Calculated properties

amorphous Ga-Zn-O with Ga:Zn = 1:2, Zn atom (neighbours O at 2.01, 2.01 and 2.13 Å; nearest metal Ga at 2.68 Å; 3.33 Å from the defect) at an O vacancy holding one H (charge 0; as H on metal; the missing O was bonded to 2 Ga and 2 Zn; nearest metals Ga at 1.8 Å, Zn at 2.6 Å, Zn at 2.8 Å, Zn at 3.3 Å and Ga at 3.4 Å); HSE06 on r2SCAN geometries (remark: not checked against measurements; a learned potential made the glass; the isotropic part lacks core polarization; this form is never the stable one in HSE06); ⁶⁷Zn Fermi contact coupling constant 264 MHz; ⁶⁷Zn hyperfine tensor eigenvalue closest to zero 252 MHz; intermediate-magnitude principal component of the zinc-67 hyperfine interaction 255 MHz; ⁶⁷Zn hyperfine principal value (largest in magnitude) 284 MHz
amorphous In-Ga-Zn oxide (In:Ga:Zn = 1:3:6), Zn atom (neighbours O at 1.86, 1.91 and 1.93 Å; nearest metal Ga at 3.03 Å; 2.18 Å from the defect) at an O vacancy (charge +1; the missing O was bonded to 1 In, 2 Ga and 1 Zn; nearest metals Ga at 1.7 Å, Zn at 2.2 Å, In at 2.6 Å, Ga at 2.8 Å and Ga at 3.1 Å); HSE06 on r2SCAN geometries (remark: not checked against measurements; a learned potential made the glass; the isotropic part lacks core polarization; this form is never the stable one in HSE06); ⁶⁷Zn Fermi contact coupling constant 23.9 MHz; ⁶⁷Zn hyperfine tensor eigenvalue closest to zero 20.6 MHz; intermediate-magnitude principal component of the zinc-67 hyperfine interaction 21.8 MHz; ⁶⁷Zn hyperfine principal value (largest in magnitude) 29.4 MHz
amorphous In-Zn-O with In:Zn = 1:1, Zn atom (neighbours O at 1.94, 1.95, 1.97 and 2.03 Å; nearest metal Zn at 2.82 Å; 4.09 Å from the defect) at interstitial H (charge 0; as H on metal; nearest metals Zn at 1.7 Å, In at 2.1 Å, Zn at 2.4 Å, Zn at 2.9 Å and In at 3.0 Å); HSE06 on r2SCAN geometries (remark: a learned potential made the glass; the structure isn't a minimum in HSE06; the isotropic part lacks core polarization; this form is never the stable one in HSE06); ⁶⁷Zn Fermi contact coupling constant 2.7 MHz; ⁶⁷Zn hyperfine tensor eigenvalue closest to zero 0.9 MHz; intermediate-magnitude principal component of the zinc-67 hyperfine interaction 1.8 MHz; ⁶⁷Zn hyperfine principal value (largest in magnitude) 5.4 MHz
amorphous mixed oxide of indium, gallium and zinc in the atomic proportions 5:1:6, Zn atom (neighbours O at 1.95, 1.96, 1.99 and 2.00 Å; nearest metal Zn at 3.04 Å; 2.65 Å from the defect) at interstitial H (charge 0; as H on metal; nearest metals Ga at 1.8 Å, Zn at 2.6 Å, Zn at 2.7 Å, Ga at 2.7 Å and In at 3.1 Å); HSE06 on r2SCAN geometries (remark: a learned potential made the glass; the isotropic part lacks core polarization; this form is never the stable one in HSE06); ⁶⁷Zn Fermi contact coupling constant -6.7 MHz; ⁶⁷Zn hyperfine tensor eigenvalue closest to zero -6.4 MHz; intermediate-magnitude principal component of the zinc-67 hyperfine interaction -6.8 MHz; ⁶⁷Zn hyperfine principal value (largest in magnitude) -7.0 MHz
amorphous mixed oxide of indium, gallium and zinc in the atomic proportions 1:1:2, Zn atom (neighbours O at 1.89, 1.95 and 1.96 Å; nearest metal Ga at 2.77 Å; 1.9 Å from the defect) at an O vacancy (charge +1; the missing O was bonded to 1 In, 1 Ga and 2 Zn; nearest metals Ga at 1.9 Å, Zn at 1.9 Å, In at 2.1 Å, Zn at 2.4 Å and In at 3.3 Å); LAK on r2SCAN geometries (remark: not checked against measurements; a learned potential made the glass; it may ionize in a larger cell; the isotropic part lacks core polarization; this form is never the stable one in HSE06); ⁶⁷Zn Fermi contact coupling constant 34.5 MHz; ⁶⁷Zn hyperfine tensor eigenvalue closest to zero 26.9 MHz; intermediate-magnitude principal component of the zinc-67 hyperfine interaction 28.6 MHz; ⁶⁷Zn hyperfine principal value (largest in magnitude) 48.1 MHz
amorphous mixed oxide of indium, gallium and zinc in the atomic proportions 1:1:4, Zn atom (neighbours O at 1.90, 1.94 and 2.07 Å; nearest metal Zn at 2.76 Å; 1.7 Å from the defect) at an O vacancy (charge +1; the missing O was bonded to 1 In and 3 Zn; nearest metals Zn at 1.7 Å, Zn at 1.7 Å, Zn at 1.9 Å, In at 2.4 Å and Ga at 3.6 Å); r2SCAN meta-GGA (remark: not checked against measurements; a learned potential made the glass; the isotropic part lacks core polarization; this form is never the stable one in HSE06); ⁶⁷Zn Fermi contact coupling constant 56.3 MHz; ⁶⁷Zn hyperfine tensor eigenvalue closest to zero 46.2 MHz; intermediate-magnitude principal component of the zinc-67 hyperfine interaction 53.8 MHz; ⁶⁷Zn hyperfine principal value (largest in magnitude) 68.9 MHz
amorphous In-Zn-O with In:Zn = 1:3, Zn atom (neighbours O at 1.95, 1.98 and 2.04 Å; nearest metal Zn at 2.81 Å; 1.84 Å from the defect) with the most spin in its sphere at an O vacancy (charge +1; the missing O was bonded to 2 In and 2 Zn; nearest metals Zn at 1.8 Å, In at 2.1 Å, Zn at 2.2 Å, In at 2.9 Å and Zn at 3.0 Å); r2SCAN meta-GGA (remark: not checked against measurements; a learned potential made the glass; it may ionize in a larger cell; the isotropic part lacks core polarization; this form is never the stable one in HSE06); ⁶⁷Zn Fermi contact coupling constant 294 MHz; ⁶⁷Zn hyperfine tensor eigenvalue closest to zero 285 MHz; intermediate-magnitude principal component of the zinc-67 hyperfine interaction 286 MHz; ⁶⁷Zn hyperfine principal value (largest in magnitude) 310 MHz
amorphous In-Zn-O with In:Zn = 1:2, Zn atom (neighbours O at 1.92, 1.93 and 1.98 Å; nearest metal Zn at 2.72 Å; 2.02 Å from the defect) at an O vacancy (charge +1; the missing O was bonded to 4 Zn; nearest metals Zn at 1.9 Å, Zn at 1.9 Å, Zn at 2.0 Å, Zn at 2.4 Å and Zn at 3.4 Å); r2SCAN meta-GGA (remark: not checked against measurements; a learned potential made the glass; it may ionize in a larger cell; the isotropic part lacks core polarization; this form is never the stable one in HSE06); ⁶⁷Zn Fermi contact coupling constant 121 MHz; ⁶⁷Zn hyperfine tensor eigenvalue closest to zero 113 MHz; intermediate-magnitude principal component of the zinc-67 hyperfine interaction 116 MHz; ⁶⁷Zn hyperfine principal value (largest in magnitude) 133 MHz
amorphous InGaZnO4 of low density (4.75 g/cm³), Zn atom (neighbours O at 1.96, 2.01, 2.02 and 2.03 Å; nearest metal Zn at 2.80 Å; 5.07 Å from the defect) at an O vacancy holding one H (charge 0; as H on metal; the missing O was bonded to 1 In, 1 Ga and 1 Zn; nearest metals In at 1.8 Å, Zn at 2.0 Å, Ga at 2.3 Å, In at 3.7 Å and Zn at 4.1 Å); LAK on r2SCAN geometries (remark: not checked against measurements; a learned potential made the glass; the isotropic part lacks core polarization; this form is never the stable one in HSE06); ⁶⁷Zn Fermi contact coupling constant 9.1 MHz; ⁶⁷Zn hyperfine tensor eigenvalue closest to zero 8.2 MHz; intermediate-magnitude principal component of the zinc-67 hyperfine interaction 8.5 MHz; ⁶⁷Zn hyperfine principal value (largest in magnitude) 10.6 MHz
amorphous mixed oxide of indium, gallium and zinc in the atomic proportions 2:2:1, Zn atom (neighbours O at 1.98, 2.00, 2.01 and 2.19 Å; H at 1.66 Å; nearest metal Ga at 3.02 Å; 1.66 Å from the defect) at interstitial H (charge 0; as H on metal; nearest metals Zn at 1.7 Å, Ga at 1.9 Å, In at 2.9 Å, Ga at 3.1 Å and In at 3.1 Å); HSE06 on r2SCAN geometries (remark: a learned potential made the glass; the structure isn't a minimum in HSE06; the isotropic part lacks core polarization; this form is never the stable one in HSE06); ⁶⁷Zn Fermi contact coupling constant -21.4 MHz; ⁶⁷Zn hyperfine tensor eigenvalue closest to zero 2.7 MHz; intermediate-magnitude principal component of the zinc-67 hyperfine interaction -32.3 MHz; ⁶⁷Zn hyperfine principal value (largest in magnitude) -34.7 MHz
amorphous mixed oxide of indium, gallium and zinc in the atomic proportions 2:1:1, Zn atom (neighbours O at 1.93, 1.93, 1.94 and 2.05 Å; H at 1.69 Å; nearest metal Zn at 2.74 Å; 1.69 Å from the defect) at interstitial H (charge 0; as H on metal; nearest metals Zn at 1.7 Å, In at 2.1 Å, Zn at 2.6 Å, In at 2.8 Å and In at 3.0 Å); r2SCAN meta-GGA (remark: a learned potential made the glass; the structure isn't a minimum in HSE06; the isotropic part lacks core polarization; this form is never the stable one in HSE06); ⁶⁷Zn Fermi contact coupling constant -43.3 MHz; ⁶⁷Zn hyperfine tensor eigenvalue closest to zero -25.5 MHz; intermediate-magnitude principal component of the zinc-67 hyperfine interaction -38.9 MHz; ⁶⁷Zn hyperfine principal value (largest in magnitude) -65.3 MHz
amorphous Ga-Zn-O with Ga:Zn = 1:1, Zn atom (neighbours O at 1.88, 1.99, 2.04 and 2.13 Å; nearest metal Zn at 2.75 Å; 5.11 Å from the defect) at an O vacancy (charge +1; the missing O was bonded to 2 Ga and 1 Zn; nearest metals Zn at 1.9 Å, Ga at 2.1 Å, Ga at 2.3 Å, Ga at 3.2 Å and Zn at 3.2 Å); r2SCAN meta-GGA (remark: not checked against measurements; a learned potential made the glass; it may ionize in a larger cell; the isotropic part lacks core polarization; this form is never the stable one in HSE06); ⁶⁷Zn Fermi contact coupling constant 25.3 MHz; ⁶⁷Zn hyperfine tensor eigenvalue closest to zero 24.4 MHz; intermediate-magnitude principal component of the zinc-67 hyperfine interaction 25.2 MHz; ⁶⁷Zn hyperfine principal value (largest in magnitude) 26.4 MHz